According to rev-vdW-DF2 on r²SCAN+rVV10 geometries, one triplet O2 molecule in a-Hf2Si2O5N2 (at one cell's bottleneck, centred 1.23 Å from the nearest atom of the undisturbed glass, closest contact O to Hf 2.16 Å) (remark: not checked against measurements; a learned potential made the glass; bonds of the glass change; the search can miss sites where the gas takes an electron or reacts; for the intact gas, which may also react with the glass; what the saddle joins is unconfirmed; the gas is partly an ion, which semilocal DFT favours; some of the gas's spin passes to the glass; the top is approximate, as no saddle converged) has a barrier to permeation (highest point of the easiest path through the glass, relative to the free gas) of 2.16 eV and a barrier to diffusion (highest point of the easiest path through the glass, relative to the lowest site) of 2.64 eV.

According to rev-vdW-DF2 on r²SCAN+rVV10 geometries, one Cl2 molecule in a-TiSi2O6 (at one cell's bottleneck, in a ring of 4 Ti, 5 Si and 9 O atoms, centred 1.96 Å from the nearest atom of the undisturbed glass, closest contact Cl to O 2.65 Å) (remark: not checked against measurements; a learned potential made the glass; for the intact gas, which may also react with the glass) has a barrier to permeation (highest point of the easiest path through the glass, relative to the free gas) of 1.91 eV and a barrier to diffusion (highest point of the easiest path through the glass, relative to the lowest site) of 2.37 eV.

At the r²SCAN on r²SCAN+rVV10 geometries level, one Kr atom in amorphous Zr2Al2O7 (remark: not checked against measurements; a learned potential made the glass; in some cells the gas only turns or shifts at the saddle, or a lower path may be missing, or what the saddle joins is unconfirmed, or the barrier is only a lower bound for its path) shows a barrier to permeation (highest point of the easiest path through the glass, relative to the free gas, median over 5 cells) of 6.66 eV and a barrier to diffusion (highest point of the easiest path through the glass, relative to the lowest site, median over 5 cells) of 4.44 eV.

According to r²SCAN on r²SCAN+rVV10 geometries, one H2O molecule in a-CaMgSi2O6 (remark: not checked against measurements; a learned potential made the glass; for the intact gas, which may also react with the glass; in some cells the gas reacts beyond the saddle, or a lower path may be missing, or one of the path's saddles is unconfirmed, so the barrier may be too low) has a barrier to permeation (highest point of the easiest path through the glass, relative to the free gas, median over 5 cells) of 0.52 eV and a barrier to diffusion (highest point of the easiest path through the glass, relative to the lowest site, median over 5 cells) of 1.72 eV.

According to PBE0-D3(BJ) on r²SCAN+rVV10 geometries, one triplet O2 molecule in a-TiO2 (at one cell's bottleneck, in a ring of 6 Ti and 6 O atoms, centred 1.53 Å from the nearest atom of the undisturbed glass, closest contact O to O 2.27 Å) (remark: not checked against measurements; a learned potential made the glass; bonds of the glass change; the search can miss sites where the gas takes an electron or reacts; a lower path may be missing) has a barrier to permeation (highest point of the easiest path through the glass, relative to the free gas) of 3.53 eV and a barrier to diffusion (highest point of the easiest path through the glass, relative to the lowest site) of 2.55 eV.

At the r²SCAN+rVV10 level, one Ar atom in amorphous Ga2O3 (remark: not checked against measurements; a learned potential made the glass; in some cells a lower path may be missing, or the top is approximate, as no saddle converged, or one of the path's saddles is unconfirmed, so the barrier may be too low, or what the saddle joins is unconfirmed) shows a barrier to permeation (highest point of the easiest path through the glass, relative to the free gas, median over 5 cells) of 4.06 eV, a barrier to permeation with zero-point energy (highest point of the easiest path through the glass, relative to the free gas, median over 5 cells) of 4.09 eV, a barrier to diffusion (highest point of the easiest path through the glass, relative to the lowest site, median over 5 cells) of 3.27 eV and a barrier to diffusion with zero-point energy (highest point of the easiest path through the glass, relative to the lowest site, median over 5 cells) of 3.27 eV.

According to r²SCAN+rVV10, one N2 molecule in a-LaAlO3 (remark: not checked against measurements; a learned potential made the glass; in some cells a lower path may be missing, or the gas only turns or shifts at the saddle, or one of the path's saddles is unconfirmed, so the barrier may be too low, or what the saddle joins is unconfirmed, or the barrier is only a lower bound for its path, or the top is approximate, as no saddle converged) has a barrier to permeation (highest point of the easiest path through the glass, relative to the free gas, median over 5 cells) of 2.87 eV and a barrier to permeation with zero-point energy (highest point of the easiest path through the glass, relative to the free gas, median over 5 cells) of 2.92 eV.

According to PBE0-D3(BJ) on r²SCAN+rVV10 geometries, one triplet O2 molecule in a-MgAl2O4 (at one cell's bottleneck, in a ring of 4 Al, 1 Mg and 5 O atoms, centred 1.93 Å from the nearest atom of the undisturbed glass, closest contact O to Al 2.22 Å) (remark: not checked against measurements; a learned potential made the glass; bonds of the glass change; the search can miss sites where the gas takes an electron or reacts; for the intact gas, which may also react with the glass; the gas is partly an ion, which semilocal DFT favours; some of the gas's spin passes to the glass; one of the path's saddles is unconfirmed, so the barrier may be too low; a lower path may be missing) has a barrier to permeation (highest point of the easiest path through the glass, relative to the free gas) of 4.75 eV and a barrier to diffusion (highest point of the easiest path through the glass, relative to the lowest site) of 3.12 eV.

At the r²SCAN on r²SCAN+rVV10 geometries level, one CH4 molecule in a-As2Se3 (remark: not checked against measurements; a learned potential made the glass; in some cells one of the path's saddles is unconfirmed, so the barrier may be too low, or a lower path may be missing) shows a barrier to permeation (highest point of the easiest path through the glass, relative to the free gas, median over 5 cells) of 1.39 eV and a barrier to diffusion (highest point of the easiest path through the glass, relative to the lowest site, median over 5 cells) of 1.16 eV.

At the r²SCAN+rVV10 level, one triplet O2 molecule in amorphous SnO2 (at one cell's bottleneck, in a ring of 5 Sn and 5 O atoms, centred 1.43 Å from the nearest atom of the undisturbed glass, closest contact O to O 2.15 Å) (remark: not checked against measurements; a learned potential made the glass; the search can miss sites where the gas takes an electron or reacts) shows a barrier to permeation (highest point of the easiest path through the glass, relative to the free gas) of 2.83 eV, a barrier to diffusion (highest point of the easiest path through the glass, relative to the lowest site) of 2.21 eV and a zero-point correction to the barrier to permeation of 0.05 eV.

At the PBE0-D3(BJ) on r²SCAN+rVV10 geometries level, one Ne atom in a-La2Si2O7 (at one cell's bottleneck, in a ring of 2 La, 3 Si and 5 O atoms, centred 0.88 Å from the nearest atom of the undisturbed glass, closest contact Ne to Si 2.48 Å) (remark: not checked against measurements; a learned potential made the glass; bonds of the glass change) shows a barrier to permeation (highest point of the easiest path through the glass, relative to the free gas) of 1.40 eV and a barrier to diffusion (highest point of the easiest path through the glass, relative to the lowest site) of 1.39 eV.

According to r²SCAN on r²SCAN+rVV10 geometries, one Kr atom in a-HfAl2O5 (at one cell's bottleneck, in a ring of 1 Al, 4 Hf and 5 O atoms, centred 1.61 Å from the nearest atom of the undisturbed glass, closest contact Kr to Al 2.43 Å) (remark: not checked against measurements; a learned potential made the glass; bonds of the glass change; a lower path may be missing) has a barrier to permeation (highest point of the easiest path through the glass, relative to the free gas) of 8.00 eV and a barrier to diffusion (highest point of the easiest path through the glass, relative to the lowest site) of 5.88 eV.

At the PBE0-D3(BJ) on r²SCAN+rVV10 geometries level, one Ne atom in amorphous ZnSnO3 (remark: not checked against measurements; a learned potential made the glass; in some cells the energy may include a settling of the glass, or the gas only turns or shifts at the saddle) shows a barrier to permeation (highest point of the easiest path through the glass, relative to the free gas, median over 3 cells) of 2.42 eV.

At the r²SCAN+rVV10 level, one Xe atom in a-SiBCN (8 at.% H, Si28B24N54C8H10 supercell) (at one cell's bottleneck, in a ring of 8 Si, 3 B and 11 N atoms, centred 1.71 Å from the nearest atom of the undisturbed glass, closest contact Xe to H 2.51 Å) (remark: not checked against measurements; the glass is a bond-switching model) shows a barrier to permeation (highest point of the easiest path through the glass, relative to the free gas) of 3.33 eV and a zero-point correction to the barrier to permeation of 0.02 eV.

According to PBE0-D3(BJ) on r²SCAN+rVV10 geometries, one triplet O2 molecule in Si30B8O72 model of borosilicate glass with four B for every 15 Si (at one cell's bottleneck, in a ring of 6 Si, 2 B and 8 O atoms, centred 2.21 Å from the nearest atom of the undisturbed glass, closest contact O to O 2.47 Å) (remark: not checked against measurements; the glass is a bond-switching model; the search can miss sites where the gas takes an electron or reacts) has a barrier to permeation (highest point of the easiest path through the glass, relative to the free gas) of 0.72 eV and a barrier to diffusion (highest point of the easiest path through the glass, relative to the lowest site) of 0.94 eV.

At the rev-vdW-DF2 on r²SCAN+rVV10 geometries level, one He atom in a-GeSe2 (at one cell's bottleneck, centred 2.31 Å from the nearest atom of the undisturbed glass, closest contact He to Se 2.67 Å) (remark: not checked against measurements; a learned potential made the glass) shows a barrier to permeation (highest point of the easiest path through the glass, relative to the free gas) of 0.37 eV and a barrier to diffusion (highest point of the easiest path through the glass, relative to the lowest site) of 0.40 eV.

According to PBE0-D3(BJ) on r²SCAN+rVV10 geometries, one N2 molecule in a-GeS2 (at one cell's bottleneck, centred 2.39 Å from the nearest atom of the undisturbed glass, closest contact N to S 2.88 Å) (remark: not checked against measurements; a learned potential made the glass; the top is approximate, as no saddle converged) has a barrier to permeation (highest point of the easiest path through the glass, relative to the free gas) of 0.61 eV and a barrier to diffusion (highest point of the easiest path through the glass, relative to the lowest site) of 0.79 eV.

At the r²SCAN+rVV10 level, one Ar atom in amorphous GeSe (at one cell's bottleneck, in a ring of 8 Ge and 5 Se atoms, centred 1.97 Å from the nearest atom of the undisturbed glass, closest contact Ar to Se 2.93 Å) (remark: not checked against measurements; a learned potential made the glass; the top is approximate, as no saddle converged) shows a barrier to permeation (highest point of the easiest path through the glass, relative to the free gas) of 1.53 eV, a barrier to diffusion (highest point of the easiest path through the glass, relative to the lowest site) of 1.72 eV and a zero-point correction to the barrier to permeation of 0.02 eV.

At the PBE0-D3(BJ) on r²SCAN+rVV10 geometries level, one H2O molecule in a-ZrSiO4 (at one cell's bottleneck, in a ring of 4 Zr, 2 Si and 6 O atoms, centred 2.03 Å from the nearest atom of the undisturbed glass, closest contact H to O 1.63 Å) (remark: not checked against measurements; a learned potential made the glass; for the intact gas, which may also react with the glass; a lower path may be missing) shows a barrier to permeation (highest point of the easiest path through the glass, relative to the free gas) of 0.97 eV and a barrier to diffusion (highest point of the easiest path through the glass, relative to the lowest site) of 2.24 eV.

According to r²SCAN on r²SCAN+rVV10 geometries, one Cl2 molecule in amorphous SiO2 with one OH group to six Si (modelled as Si36O75H6) (at one cell's bottleneck, in a ring of 10 Si and 10 O atoms, centred 1.65 Å from the nearest atom of the undisturbed glass, closest contact Cl to H 2.58 Å) (remark: not checked against measurements; the glass is a bond-switching model) has a barrier to permeation (highest point of the easiest path through the glass, relative to the free gas) of 1.68 eV and a barrier to diffusion (highest point of the easiest path through the glass, relative to the lowest site) of 1.89 eV.

At the rev-vdW-DF2 on r²SCAN+rVV10 geometries level, one N2 molecule in amorphous Y2O3 (at one cell's bottleneck, in a ring of 4 Y and 4 O atoms, centred 1.33 Å from the nearest atom of the undisturbed glass, closest contact N to O 2.00 Å) (remark: not checked against measurements; a learned potential made the glass; bonds of the glass change; the gas is partly an ion, which semilocal DFT favours; a lower path may be missing) shows a barrier to permeation (highest point of the easiest path through the glass, relative to the free gas) of 3.49 eV.

According to rev-vdW-DF2 on r²SCAN+rVV10 geometries, one H2O molecule in a-Y2Si2O7 (at one cell's bottleneck, centred 1.81 Å from the nearest atom of the undisturbed glass, closest contact H to O 1.35 Å) (remark: not checked against measurements; a learned potential made the glass; bonds of the glass change; for the intact gas, which may also react with the glass; the gas reacts beyond the saddle; a lower path may be missing) has a barrier to permeation (highest point of the easiest path through the glass, relative to the free gas) of 1.81 eV and a barrier to diffusion (highest point of the easiest path through the glass, relative to the lowest site) of 2.66 eV.

At the rev-vdW-DF2 on r²SCAN+rVV10 geometries level, one N2 molecule in hydrogenated silicon-rich silicon nitride (SRN, a-SiN:H, H atomic fraction 13%) represented by Si52N56H16 (at one cell's bottleneck, in a ring of 8 Si and 6 N atoms, centred 1.22 Å from the nearest atom of the undisturbed glass, closest contact N to H 2.03 Å) (remark: not checked against measurements; the glass is a bond-switching model; for the intact gas, which may also react with the glass) shows a barrier to permeation (highest point of the easiest path through the glass, relative to the free gas) of 3.10 eV and a barrier to diffusion (highest point of the easiest path through the glass, relative to the lowest site) of 3.06 eV.

At the r²SCAN on r²SCAN+rVV10 geometries level, one N2 molecule in a-Na2Si2O5 (at one cell's bottleneck, in a ring of 4 Na, 3 Si and 7 O atoms, centred 1.28 Å from the nearest atom of the undisturbed glass, closest contact N to Na 2.48 Å) (remark: not checked against measurements; a learned potential made the glass; bonds of the glass change; a lower path may be missing) shows a barrier to permeation (highest point of the easiest path through the glass, relative to the free gas) of 1.69 eV and a barrier to diffusion (highest point of the easiest path through the glass, relative to the lowest site) of 1.48 eV.

At the r²SCAN on r²SCAN+rVV10 geometries level, one NH3 molecule in SiOₓ (amorphous, x = 1.5, cell formula Si44O66) (at one cell's bottleneck, in a ring of 8 Si and 7 O atoms, centred 1.72 Å from the nearest atom of the undisturbed glass, closest contact H to O 1.90 Å) (remark: not checked against measurements; the glass is a bond-switching model; for the intact gas, which may also react with the glass) shows a barrier to permeation (highest point of the easiest path through the glass, relative to the free gas) of 0.92 eV and a barrier to diffusion (highest point of the easiest path through the glass, relative to the lowest site) of 1.38 eV.